Computed values

| Compound | Symmetry | Case | Theory | Remark | Result |
|---|---|---|---|---|---|
| La2CuAuZn4Sn2 | Amm2 | - | AM05 | doubtful: it includes the strain energy of another functional's geometry | formation enthalpy -0.5 eV atom⁻¹ |
| intermetallic V4Mo | R-3m | - | PET-OMAD-S (machine-learned potential) | - | mean atomic volume 13 Å^3/atom |
| sodium vanadium oxide Na3VO8 | I-42m | - | mTASK | doubtful | harmonic mean of the directional hole effective masses 5.108 m₀ |
| InAl4P4As | R3m | -1% uniaxial strain along [1-100] | DFT (PBEsol) | without LO-TO splitting | top zone-centre optical mode 462 cm-1 |
| InGa3AlAs2Sb3 | Cm | at 4.5 GPa | PET-MAD-S 1.6 (machine-learned potential) | without LO-TO splitting | top zone-centre optical mode 356 cm-1 |
| intermetallic Ru3PtAl4 | Pmmm | - | MACE-MPA-0 (machine-learned potential) | - | mean atomic volume 14 Å^3/atom |
| Cs2HgIBr3 | Immm | - | DFT (LDA) | - | shear sound speed (polycrystalline) 1.080 km s⁻¹; ΘD (elastic) 106.3 K |
| intermetallic ZnAg3 | Pm-3m | - | DFT (PBEsol) | - | formation enthalpy 0.0 eV atom⁻¹ |